When the gas-phase ion-pair formation e⁻ + Mo(NtBu)(NMe2) → Mo(NtBu)⁺ + NMe2⁻ + e⁻ is calculated with ωB97M-V//ωB97X-D3(BJ) (remark: not checked against measurements), the thermodynamic threshold energy at 0 K is 8.97 eV.

When the gas-phase dissociative electron attachment e⁻ + Hf(OMe)4(AsH3) → Hf(OMe)4⁻ + AsH3 is calculated with PBE0-D3(BJ)//ωB97X-D3(BJ) (remark: not checked against measurements), the thermodynamic threshold energy at 0 K is 0.78 eV.

When gas-phase Ru(CO)$_2$⁺ production via e⁻ + Ru(C$_2$H$_4$)(CO)$_2$ → Ru(CO)$_2$⁺ + C$_2$H$_4$ + 2e⁻ is calculated with r2SCAN-D4//ωB97X-D3(BJ) (remark: not checked against measurements), the thermodynamic threshold energy at 0 K is 9.33 eV.

We ran PBE0-D3(BJ)//ωB97X-D3(BJ) on the gas-phase dissociative electron attachment e⁻ + GeMeF3 → GeF3 + CH3⁻ (remark: not checked against measurements) and found that its thermodynamic threshold energy at 0 K is 3.65 eV.

When H⁻ formation from gaseous BH(OH)$_2$ by electron-induced ion-pair dissociation, leaving B(OH)$_2$⁺ is calculated with ωB97M-V//ωB97X-D3(BJ) (remark: not checked against measurements), the thermodynamic threshold energy at 0 K is 10.43 eV.

When the gas-phase dissociative electron attachment e⁻ + CoH2 → CoH + H⁻ is calculated with B2GP-PLYP-D3(BJ)//ωB97X-D3(BJ) (remark: not checked against measurements; spin-contaminated; an electronic state is unsure), the thermodynamic threshold energy at 0 K is 2.34 eV.

We ran PBE0-D3(BJ)//ωB97X-D3(BJ) on the gas-phase dissociative electron attachment e⁻ + InH(OtBu) → InH⁻ + OtBu (remark: not checked against measurements) and found that its thermodynamic threshold energy at 0 K is 1.50 eV.

When the Cl-loss channel forming HfH$_3$⁻ in DEA to gaseous HfH$_3$Cl is calculated with ωB97M-V//ωB97X-D3(BJ) (remark: not checked against measurements; a ground state's spin is unsure), the thermodynamic threshold energy at 0 K is 5.18 eV.

We ran r2SCAN-D4//ωB97X-D3(BJ) on the gas-phase dissociative ionization e⁻ + GeF4(PMe3) → GeF4 + PMe3⁺ + 2 e⁻ (remark: not checked against measurements) and found that its thermodynamic threshold energy at 0 K is 8.50 eV.

When the reaction Co(SiH$_3$)(CO)(g) + e⁻ → Co(SiH$_3$)⁻(g) + CO⁺(g) + e⁻ is calculated with r2SCAN-D4//ωB97X-D3(BJ) (remark: not checked against measurements; the double hybrid and the other functionals disagree; a ground state's spin is unsure), the thermodynamic threshold energy at 0 K is 14.59 eV.

We ran ωB97M-V//ωB97X-D3(BJ) on the gas-phase ion-pair formation e⁻ + Si(CH2Ph)F3 → SiF3⁻ + CH2Ph⁺ + e⁻ (remark: not checked against measurements) and found that its thermodynamic threshold energy at 0 K is 8.46 eV.

We ran PBE0-D3(BJ)//ωB97X-D3(BJ) on the gas-phase dissociative electron attachment e⁻ + SiH(NMe2)3 → Si(NMe2)3 + H⁻ (remark: not checked against measurements) and found that its thermodynamic threshold energy at 0 K is 3.20 eV.

When the gas-phase dissociative electron attachment e⁻ + Htfac → CF3C(OH)CHC(O)CH2 + H⁻ (parent molecule: trifluoroacetylacetone (enol)) is calculated with r2SCAN-D4//ωB97X-D3(BJ) (remark: not checked against measurements), the thermodynamic threshold energy at 0 K is 3.16 eV.

We ran ωB97M-V//ωB97X-D3(BJ) on the reaction InF$_2$(OH)(g) + e⁻ → InF(OH)(g) + F⁻(g) (remark: not checked against measurements) and found that its thermodynamic threshold energy at 0 K is 1.13 eV.

We ran B2GP-PLYP-D3(BJ)//ωB97X-D3(BJ) on the gas-phase dissociative electron attachment e⁻ + SiCl2(NMe2) → SiCl(NMe2) + Cl⁻ (remark: not checked against measurements) and found that its thermodynamic threshold energy at 0 K is -0.84 eV.

We ran B2GP-PLYP-D3(BJ)//ωB97X-D3(BJ) on the gas-phase dissociative electron attachment e⁻ + n-C5H12 → nPr + C2H5⁻ (parent molecule: pentane) (remark: not checked against measurements) and found that its thermodynamic threshold energy at 0 K is 3.94 eV.

When the gas-phase ion-pair formation e⁻ + TaEtCl → TaEt⁺ (rearranged) + Cl⁻ + e⁻ is calculated with r2SCAN-D4//ωB97X-D3(BJ) (remark: not checked against measurements; a ground state's spin is unsure), the thermodynamic threshold energy at 0 K is 8.16 eV.

We ran B2GP-PLYP-D3(BJ)//ωB97X-D3(BJ) on the gas-phase dissociative ionization e⁻ + AlMe(OH2) → AlMe⁺ + H2O + 2 e⁻ (remark: not checked against measurements) and found that its thermodynamic threshold energy at 0 K is 7.94 eV.

We ran r2SCAN-D4//ωB97X-D3(BJ) on the EI fragmentation C$_2$F$_5$I + e⁻ → [CF$_3$]⁺ + CF$_2$I + 2e⁻ (gas phase) (parent molecule: pentafluoroiodoethane) and found that its thermodynamic threshold energy at 0 K is 12.62 eV.

When dissociative ionization of gaseous SiFI3 into SiI3 + F⁺ + 2 e⁻ by electron impact is calculated with r2SCAN-D4//ωB97X-D3(BJ) (remark: not checked against measurements), the thermodynamic threshold energy at 0 K is 23.50 eV.

We ran PBE0-D3(BJ)//ωB97X-D3(BJ) on the gas-phase dissociative electron attachment e⁻ + TaCl4(OEt) → TaCl3(OEt)⁻ + Cl (remark: not checked against measurements) and found that its thermodynamic threshold energy at 0 K is 2.52 eV.

When the gas-phase ion-pair formation e⁻ + GaMe2(OH2) → GaMe(OH2)⁺ + CH3⁻ + e⁻ is calculated with CCSD(T)//ωB97X-D3(BJ) (remark: not checked against measurements), the thermodynamic threshold energy at 0 K is 8.45 eV.

When the gas-phase dissociative electron attachment e⁻ + Mo(NtBu)2Me2 → Mo(NtBu)2Me⁻ + CH3 is calculated with ωB97M-V//ωB97X-D3(BJ) (remark: not checked against measurements; a ground state's spin is unsure), the thermodynamic threshold energy at 0 K is 1.68 eV.

When the gas-phase dissociative electron attachment e⁻ + GaMe(OSiH3) → Ga(OSiH3)⁻ + CH3 is calculated with CCSD(T)//ωB97X-D3(BJ) (remark: not checked against measurements), the thermodynamic threshold energy at 0 K is 0.78 eV.

We ran PBE0-D3(BJ)//ωB97X-D3(BJ) on the gas-phase dissociative ionization e⁻ + SeCl4 → SeCl3⁺ + Cl + 2 e⁻ (remark: not checked against measurements) and found that its thermodynamic threshold energy at 0 K is 10.02 eV.

We ran PBE0-D3(BJ)//ωB97X-D3(BJ) on the gas-phase ion-pair formation e⁻ + InCl(NEtMe) → In(NEtMe)⁺ + Cl⁻ + e⁻ (remark: not checked against measurements) and found that its thermodynamic threshold energy at 0 K is 5.70 eV.

When gas-phase FeF⁺ production via e⁻ + FeF(CO) → FeF⁺ + CO + 2e⁻ is calculated with PBE0-D3(BJ)//ωB97X-D3(BJ) (remark: not checked against measurements), the thermodynamic threshold energy at 0 K is 9.63 eV.

When the gas-phase dissociative electron attachment e⁻ + Nb(NtBu)F3 → Nb(NtBu)F2⁻ + F is calculated with r2SCAN-D4//ωB97X-D3(BJ) (remark: not checked against measurements), the thermodynamic threshold energy at 0 K is 5.20 eV.

We ran B2GP-PLYP-D3(BJ)//ωB97X-D3(BJ) on the gas-phase dissociative electron attachment e⁻ + POBr3 → POBr2 + Br⁻ (remark: not checked against measurements) and found that its thermodynamic threshold energy at 0 K is -0.46 eV.

When the gas-phase dissociative ionization e⁻ + MoCl2(NCMe) → MoCl2⁺ + MeCN + 2 e⁻ (NCMe: acetonitrile) is calculated with ωB97M-V//ωB97X-D3(BJ) (remark: not checked against measurements), the thermodynamic threshold energy at 0 K is 10.27 eV.

When the gas-phase electron-impact dissociative ionization SiH$_2$(CO) + e⁻ → H⁺ + SiH(CO) + 2e⁻ is calculated with ωB97M-V//ωB97X-D3(BJ) (remark: not checked against measurements), the thermodynamic threshold energy at 0 K is 16.42 eV.

When the gas-phase dissociative electron attachment e⁻ + Si(CH2Ph)F3 → Si(CH2Ph)F2 + F⁻ is calculated with PBE0-D3(BJ)//ωB97X-D3(BJ) (remark: not checked against measurements), the thermodynamic threshold energy at 0 K is 3.51 eV.